DFT results

Task: estimate the DFT (PBEsol) result for a B interstitial defect in 2H-aluminum nitride (defect charge of +3) (remark: from a small supercell, whose images affect the defect strongly).
Answer: B-N bond length (3 nearest N atoms) 1.51 Å, spring constant along the B–N axis for each of the 3 nearest N atoms 12.3 eV/Å², B-Al bond length (3 nearest Al atoms) 2.19 Å and spring constant along the B–Al axis for each of the 3 nearest Al atoms 8.1 eV/Å²

Q: What does r2SCAN meta-GGA give for B at the Ga position in alpha-gallium nitride (uncharged)?
A: The B-N bond length (4 nearest N atoms) is 1.67 Å and the spring constant along the B–N axis for each of the 4 nearest N atoms is 1.5 eV/Å².